First-principles data

According to HSE06 (relaxed in HSE06) + transition-state theory with r2SCAN prefactors, F at an interstitial site in amorphous Ga-Zn oxide (Ga:Zn = 2:1 at. ratio) (mean over sites) (remark: a learned potential made the glass; not checked against measurements; a lower hop is often missed; one hop doesn't show how mobile it is; leaves out hops that are too fast for the theory, which lowers the mean) has a log10 of the lowest-barrier hop's rate per second (charge -1, F moves to another place, at 100 °C) of 2.4, a log10 of the lowest-barrier hop's rate per second (charge -1, F moves to another place, at 250 °C) of 5.3 and a log10 of the lowest-barrier hop's rate per second (charge -1, F moves to another place, at 400 °C) of 6.9.
At the RPBE on r2SCAN+rVV10 geometries level, a polar Pca2_1 Hf0.5Zr0.5O2(001) slab between the Ti faces of two TiN(111) electrodes shorted together (10 cation planes thick, ordered alloy, rock-salt TiN strained to fit the film, abrupt single-domain model, polarization counted from cubic fluorite) (remark: the same calculation in HSE06 missed its lab check; the film became distorted at an interface) shows an electron barrier (interface that the polarization points toward) of 0.35 eV.
At the transition-state theory on PBEsol with r2SCAN+rVV10's prefactor level, a single Ru adatom on one layer of pseudomorphic Pd on Cu(100) (remark: not checked against measurements; the adatom is metastable, as it's lower once it enters or rearranges the surface; the adatom is partly embedded, or the surface buckles under it; probably depends on the cell's size; the added element's arrangement is assumed; the prefactor is assumed, and may be tenfold off) shows a rate per path of exchange with a surface atom (25 °C) of 51000 s⁻¹, a rate per path of exchange with a surface atom (100 °C) of 1.9e+06 s⁻¹, a rate per path of exchange with a surface atom (250 °C) of 1.2e+08 s⁻¹ and a rate per path of exchange with a surface atom (400 °C) of 1.2e+09 s⁻¹.
At the BEEF-vdW on rev-vdW-DF2 geometries level, an ordered monolayer of the thiol C10H5F17S (R-SH → RS* + ½ H2, R = 1H,1H,2H,2H-perfluorodecyl) on clean TiC(100) (3.57 molecules per nm², 2 per cell) (remark: this kind of calculation missed its lab check; such changes were mostly too negative) shows a change in work function on coating of 0.01 eV.
At the HSE06 hybrid DFT level, a Ga vacancy near the GaN(0001)/Al2SiO5 interface (6.1 Å into the GaN from interface 1, the Ga face, (0001), of GaN against Al2SiO5, at a site bonded to 4 N, Fermi level at the VBM of GaN, against α-Ga) (remark: one site in one model; the defect moves or rebonds away from this site; a hybrid's energy for a metal is a doubtful reference; not checked against measurements) shows a formation energy (charge +2) of 6.18 eV.
At the harmonic transition-state theory on RPBE//rev-vdW-DF2 level, the reaction Rh(hfac)(CO)2* → Rh(hfac)(CO)* + CO* on Rh(111) precovered with 4.5 C2H5 per nm² (1.57 nm² cell, hfac: hexafluoroacetylacetonate) (remark: may be too fast, as any rise to the separated fragments isn't counted; the reactant is unbound in this method, so this means little) shows a log10 of the forward rate constant in s⁻¹ (200 °C) of 10.1, a log10 of the forward rate constant in s⁻¹ (300 °C) of 10.6 and a log10 of the forward rate constant in s⁻¹ (400 °C) of 10.9.
At the r2SCAN+rVV10 level, a free-standing (101) film of 6 cation layers cut from rutile (P42/mnm) GeO2 (2×1 cell, with 2 NH3 taken up on each face per 46 Å² cell) (remark: not checked against measurements; sensitive to the arrangement of H; the k-mesh can miss a band edge) shows an ionisation energy (mean of both faces) of 5.83 eV, an electron affinity (mean of both faces) of 3.34 eV and a calculated band gap (counting any surface states) of 2.50 eV.
At the r2SCAN+rVV10 level, the ligand transfer F* + NbCl5 → Cl* + NbFCl4, which hands Cl to a top Zn atom (originally bonded to 5 F) on (110)-oriented ZnF2 surface (1.65 nm² cell) (remark: the saddle may be that of another motion) shows a zero-point correction to the activation barrier (from the adsorbed state) of -0.01 eV and a zero-point correction to the transition-state energy (relative to the separated reactants) of 0.02 eV.